Si-doped InP (F-43m, 6.1×10²⁰ cm⁻³, 3.12% of In sites substituted), without spin-orbit coupling, r2SCAN+rVV10 cell size and shape kept as before doping, periodically spaced neutral dopants by r2SCAN (remark: not checked against measurements) → impurity scattering potential for electrons (rms matrix element times cell volume) at q = 0.93 Å⁻¹ and 0.90 eV from the conduction band edge 200 eV Å³
β-Ga2O3 (C2/m) with La on 8.33% of the Ga sites (3.2×10²¹ cm⁻³), periodic array of neutral dopants, site beside 6 O, at the undoped r2SCAN lattice, no spin-orbit coupling by LAK on r²SCAN geometries (remark: not checked against measurements) → impurity scattering potential for electrons (rms matrix element times cell volume) at q = 0.87 Å⁻¹ and 1.74 eV from the conduction band edge 35 eV Å³
ZnO (P63mc) with Se on 1.39% of the O sites (5.9×10²⁰ cm⁻³), periodic array of neutral dopants, at the undoped r2SCAN lattice, no spin-orbit coupling by LAK on r²SCAN geometries (remark: not checked against measurements) → impurity scattering potential for electrons (rms matrix element times cell volume) at q = 0.40 Å⁻¹ and 0.54 eV from the conduction band edge 53 eV Å³
hexagonal SiC (4H, P6₃mc) with 3.0×10²¹ Sb atoms/cm³ occupying 6.25% of the Si positions, dopants: neutral and periodic, site: quasi-cubic, neighbors: 4 C, lattice: undoped r2SCAN, site symmetry: 3m, SOC: off by HSE06 on r²SCAN geometries (remark: not checked against measurements; another form is close in energy, and other methods may prefer it) → impurity scattering potential for electrons (rms matrix element times cell volume) at q = 1.18 Å⁻¹ and 0.00 eV from the conduction band edge 14 eV Å³
Fd-3m Si with [Sn_Si] = 1.5×10²¹ cm⁻³ (3.12% of lattice sites), neutral dopants on a regular lattice, r2SCAN cell of the dopant-free crystal, SOC off by LAK on r²SCAN geometries (remark: not checked against measurements) → impurity scattering potential for electrons (rms matrix element times cell volume) at q = 1.15 Å⁻¹ and 0.13 eV from the conduction band edge 14 eV Å³
heavily doped Si (Fd-3m) with As substituting for 0.781% of the host atoms (3.9×10²⁰ cm⁻³), neutral dopants on a regular lattice, r2SCAN cell of the dopant-free crystal, SOC off by LAK on r²SCAN geometries (remark: not checked against measurements) → impurity scattering potential for electrons (rms matrix element times cell volume) at q = 0.58 Å⁻¹ and 0.04 eV from the conduction band edge 32 eV Å³
Ge (Fd-3m) with Si on 1.56% of the Ge sites (6.8×10²⁰ cm⁻³), periodic array of neutral dopants, at the undoped r2SCAN lattice, no spin-orbit coupling, conduction band edge taken at L by r2SCAN (remark: not checked against measurements) → impurity scattering potential for electrons (rms matrix element times cell volume) at q = 0.96 Å⁻¹ and 0.02 eV from the conduction band edge 17 eV Å³
S-doped InP (F-43m, 6.1×10²⁰ cm⁻³, 3.12% of P sites substituted), without spin-orbit coupling, r2SCAN+rVV10 cell size and shape kept as before doping, periodically spaced neutral dopants by LAK on r²SCAN geometries (remark: not checked against measurements) → impurity scattering potential for electrons (rms matrix element times cell volume) at q = 0.93 Å⁻¹ and 0.90 eV from the conduction band edge 130 eV Å³
S-doped InAs (F-43m, 5.6×10²⁰ cm⁻³, 3.12% of As sites substituted), without spin-orbit coupling, r2SCAN+rVV10 cell size and shape kept as before doping, periodically spaced neutral dopants by LAK on r²SCAN geometries (remark: not checked against measurements) → impurity scattering potential for electrons (rms matrix element times cell volume) at q = 0.90 Å⁻¹ and 1.27 eV from the conduction band edge 110 eV Å³
Ta-doped β-Ga₂O₃ (C2/m, 2.5% of Ga sites substituted, 9.5×10²⁰ cm⁻³), periodic supercell, dopant charge state q = 0, site next to 6 O, undoped r2SCAN cell parameters, SOC not included by r2SCAN (remark: not checked against measurements) → impurity scattering potential for electrons (rms matrix element times cell volume) at q = 0.67 Å⁻¹ and 1.19 eV from the conduction band edge 14 eV Å³
SnO2 (P42/mnm) with F on 1.56% of the O sites (8.6×10²⁰ cm⁻³), periodic array of neutral dopants, at the undoped r2SCAN lattice, no spin-orbit coupling by LAK on r²SCAN geometries (remark: not checked against measurements) → impurity scattering potential for electrons (rms matrix element times cell volume) at q = 0.66 Å⁻¹ and 1.28 eV from the conduction band edge 59 eV Å³
Sb-doped SnO₂ (P42/mnm, 6.25% of Sn sites substituted, 1.7×10²¹ cm⁻³), neutral dopants on a regular lattice, r2SCAN cell of the dopant-free crystal, SOC off by TASK on r²SCAN geometries (remark: not checked against measurements) → impurity scattering potential for electrons (rms matrix element times cell volume) at q = 0.82 Å⁻¹ and 1.90 eV from the conduction band edge 120 eV Å³
Bi-substituted 3C-SiC (F-43m) at a doping level of 1.5×10²¹ atoms/cm³ (3.12% of C lattice positions), neutral dopants on a regular lattice, r2SCAN cell of the dopant-free crystal, SOC off by HSE06 on r²SCAN geometries (remark: not checked against measurements) → impurity scattering potential for electrons (rms matrix element times cell volume) at q = 1.44 Å⁻¹ and 0.00 eV from the conduction band edge 180 eV Å³
ZnO:Sr (P63mc, [Sr] = 1.2×10²¹ cm⁻³, 2.78% of Zn sites), neutral dopants on a regular lattice, r2SCAN cell of the dopant-free crystal, SOC off by TASK on r²SCAN geometries (remark: not checked against measurements) → impurity scattering potential for electrons (rms matrix element times cell volume) at q = 0.60 Å⁻¹ and 1.05 eV from the conduction band edge 66 eV Å³
N-doped 3C-SiC (F-43m, 4.5×10²⁰ cm⁻³, 0.926% of Si sites substituted), neutral impurities periodically arranged on sites of 3m symmetry, undoped crystal's r2SCAN cell dimensions, no spin-orbit interaction by r2SCAN (remark: not checked against measurements) → impurity scattering potential for electrons (rms matrix element times cell volume) at q = 1.44 Å⁻¹ and 0.00 eV from the conduction band edge 30 eV Å³
Se-doped InAs (F-43m, 5.6×10²⁰ cm⁻³, 3.12% of As sites substituted), without spin-orbit coupling, r2SCAN+rVV10 cell size and shape kept as before doping, periodically spaced neutral dopants by LAK on r²SCAN geometries (remark: not checked against measurements) → impurity scattering potential for electrons (rms matrix element times cell volume) at q = 0.90 Å⁻¹ and 1.27 eV from the conduction band edge 58 eV Å³
β-Ga2O3 (C2/m) with F on 2.78% of the O sites (1.6×10²¹ cm⁻³), periodic array of neutral dopants, site beside 3 Ga (1 of them tetrahedral), at the undoped r2SCAN lattice, site symmetry m, no spin-orbit coupling by LAK on r²SCAN geometries (remark: not checked against measurements; another form is close in energy, and other methods may prefer it) → impurity scattering potential for electrons (rms matrix element times cell volume) at q = 0.67 Å⁻¹ and 1.21 eV from the conduction band edge 49 eV Å³
Sn-substituted 3C-SiC (F-43m) at a doping level of 1.8×10²¹ atoms/cm³ (3.7% of C lattice positions), neutral dopants on a regular lattice, r2SCAN cell of the dopant-free crystal, SOC off by LAK on r²SCAN geometries (remark: not checked against measurements) → impurity scattering potential for electrons (rms matrix element times cell volume) at q = 0.96 Å⁻¹ and 0.89 eV from the conduction band edge 120 eV Å³
SiGe (F-43m) with Sb on 3.7% of the Si sites (8.7×10²⁰ cm⁻³), ordered alloy, periodic array of neutral dopants, at the undoped r2SCAN lattice, no spin-orbit coupling by LAK on r²SCAN geometries (remark: not checked against measurements) → impurity scattering potential for electrons (rms matrix element times cell volume) at q = 1.07 Å⁻¹ and 0.12 eV from the conduction band edge 29 eV Å³
Sn-doped InAs (F-43m, 2.8×10²⁰ cm⁻³, 1.56% of In sites substituted), without spin-orbit coupling, r2SCAN+rVV10 cell size and shape kept as before doping, periodically spaced neutral dopants by LAK on r²SCAN geometries (remark: not checked against measurements) → impurity scattering potential for electrons (rms matrix element times cell volume) at q = 0.45 Å⁻¹ and 1.25 eV from the conduction band edge 180 eV Å³
heavily doped Si (Fd-3m) with Sb substituting for 1.56% of the host atoms (7.7×10²⁰ cm⁻³), neutral dopants on a regular lattice, r2SCAN cell of the dopant-free crystal, SOC off by LAK on r²SCAN geometries (remark: not checked against measurements) → impurity scattering potential for electrons (rms matrix element times cell volume) at q = 0.58 Å⁻¹ and 0.04 eV from the conduction band edge 8 eV Å³
ZnO:Se (P63mc, [Se] = 2.6×10²¹ cm⁻³, 6.25% of O sites), neutral dopants on a regular lattice, r2SCAN cell of the dopant-free crystal, SOC off by LAK on r²SCAN geometries (remark: not checked against measurements) → impurity scattering potential for electrons (rms matrix element times cell volume) at q = 0.60 Å⁻¹ and 1.05 eV from the conduction band edge 50 eV Å³
crystalline InGaZnO₄ (R3m) at a substitutional Se doping level of 3.1×10²¹/cm³ (O-site fraction 6.25%), crystal with Ga and Zn in separate layers, periodic array of neutral dopants, site beside 1 Ga and 3 Zn, at the undoped r2SCAN lattice, site symmetry 3m, no spin-orbit coupling by HSE06 on r²SCAN geometries (remark: not checked against measurements; another form is close in energy, and other methods may prefer it) → impurity scattering potential for electrons (rms matrix element times cell volume) at q = 1.12 Å⁻¹ and 2.69 eV from the conduction band edge 53 eV Å³
Mo-doped β-Ga₂O₃ (C2/m, 1.67% of Ga sites substituted, 6.3×10²⁰ cm⁻³), periodic supercell, dopant charge state q = 0, site next to 6 O, undoped r2SCAN cell parameters, SOC not included by LAK on r²SCAN geometries (remark: not checked against measurements) → impurity scattering potential for electrons (rms matrix element times cell volume) at q = 0.56 Å⁻¹ and 0.92 eV from the conduction band edge 31 eV Å³
crystalline InGaZnO₄ (R3m) at a substitutional Zr doping level of 1.4×10²¹/cm³ (Ga-site fraction 11.1%), Ga/Zn layer-ordered crystal, periodic neutral dopants, pristine r2SCAN cell, no SOC by LAK on r²SCAN geometries (remark: not checked against measurements) → impurity scattering potential for electrons (rms matrix element times cell volume) at q = 0.73 Å⁻¹ and 1.51 eV from the conduction band edge 48 eV Å³
crystalline InGaZnO₄ (R3m) at a substitutional F doping level of 3.1×10²¹/cm³ (O-site fraction 6.25%), crystal with Ga and Zn in separate layers, periodic array of neutral dopants, site beside 1 Ga and 3 Zn, at the undoped r2SCAN lattice, site symmetry 3m, no spin-orbit coupling by LAK on r²SCAN geometries (remark: not checked against measurements; another form is close in energy, and other methods may prefer it) → impurity scattering potential for electrons (rms matrix element times cell volume) at q = 1.12 Å⁻¹ and 2.69 eV from the conduction band edge 26 eV Å³
heavily doped Si (Fd-3m) with Bi substituting for 1.85% of the host atoms (9.2×10²⁰ cm⁻³), neutral dopants on a regular lattice, r2SCAN cell of the dopant-free crystal, SOC off by HSE06 on r²SCAN geometries (remark: not checked against measurements) → impurity scattering potential for electrons (rms matrix element times cell volume) at q = 1.09 Å⁻¹ and 0.14 eV from the conduction band edge 54 eV Å³
ZnO:Hf (P63mc, [Hf] = 1.2×10²¹ cm⁻³, 2.78% of Zn sites), neutral dopants on a regular lattice, r2SCAN cell of the dopant-free crystal, SOC off by LAK on r²SCAN geometries (remark: not checked against measurements) → impurity scattering potential for electrons (rms matrix element times cell volume) at q = 0.60 Å⁻¹ and 1.05 eV from the conduction band edge 24 eV Å³
rhombohedral (R3m) InGaZnO₄ in which 4% of the Ga is replaced by Al ([Al] = 4.9×10²⁰ cm⁻³), Ga/Zn layer-ordered crystal, periodic neutral dopants, pristine r2SCAN cell, no SOC by LAK on r²SCAN geometries (remark: not checked against measurements) → impurity scattering potential for electrons (rms matrix element times cell volume) at q = 0.50 Å⁻¹ and 0.80 eV from the conduction band edge 35 eV Å³
ZnO:B (P63mc, [B] = 1.2×10²¹ cm⁻³, 2.78% of Zn sites), neutral dopants on a regular lattice, r2SCAN cell of the dopant-free crystal, SOC off by TASK on r²SCAN geometries (remark: not checked against measurements) → impurity scattering potential for electrons (rms matrix element times cell volume) at q = 0.60 Å⁻¹ and 1.05 eV from the conduction band edge 56 eV Å³
InGaZnO4 (R3m) with Lu on 11.1% of the In sites (1.4×10²¹ cm⁻³), crystal with Ga and Zn in separate layers, periodic array of neutral dopants, at the undoped r2SCAN lattice, no spin-orbit coupling by r2SCAN (remark: not checked against measurements) → impurity scattering potential for electrons (rms matrix element times cell volume) at q = 0.73 Å⁻¹ and 1.51 eV from the conduction band edge 28 eV Å³
Ge-substituted 3C-SiC (F-43m) at a doping level of 1.8×10²¹ atoms/cm³ (3.7% of Si lattice positions), neutral dopants on a regular lattice, r2SCAN cell of the dopant-free crystal, SOC off by LAK on r²SCAN geometries (remark: not checked against measurements) → impurity scattering potential for electrons (rms matrix element times cell volume) at q = 0.96 Å⁻¹ and 0.89 eV from the conduction band edge 4 eV Å³